First-principles data

r²SCAN gives BaYF5 in C2/c a C44 of 31.1 GPa, a C55 of 54.9 GPa, a C66 of 24.0 GPa, a C15 of 4.1 GPa, a C25 of 13.3 GPa and a C35 of 4.9 GPa.
r²SCAN predicts that CaLaCu₃ in Cmcm, #63 has a C44 of 18.5 GPa, a C55 of 18.4 GPa and a C66 of 16.0 GPa.
r²SCAN predicts that Ni₄IrPt₃ in C2/m, #12 has a C46 of 11.9 GPa.
r2SCAN+rVV10 gives C₈H₄KNO₂ in P2₁/c, #14 a C11 of 20.3 GPa, a C12 of 11.1 GPa, a C13 of 10.2 GPa, a C22 of 21.2 GPa, a C23 of 11.5 GPa and a C33 of 35.1 GPa.
r2SCAN+rVV10 gives C8H12MgN2O8 in P21/c a C44 of 17.3 GPa, a C55 of 11.0 GPa, a C66 of 38.6 GPa, a C15 of -5.8 GPa, a C25 of -3.6 GPa and a C35 of 7.3 GPa.
r2SCAN+rVV10 gives Tb₃NTe₃ in P2₁/c, #14 a C46 of -7.1 GPa.
r²SCAN gives Hf₂Cr₃Mn in C2/m, #12 a C44 of 72.2 GPa, a C55 of 80.7 GPa, a C66 of 68.4 GPa, a C15 of -12.9 GPa, a C25 of 12.0 GPa and a C35 of -20.9 GPa.
r²SCAN predicts that Zr₂FePdBi₂ in I4̄2d, #122 has a C11 of 206 GPa, a C12 of 84.5 GPa, a C13 of 79.2 GPa, a C33 of 215 GPa, a C44 of 50.9 GPa and a C66 of 40.6 GPa.